Computed values

PBE+D3(BJ) predicts that an isolated sheet of ordered GaTe0.5Se0.5 (R3m) (3 layers thick) has an orientationally averaged effective hole mass (harmonic average) of 1.189 m_0.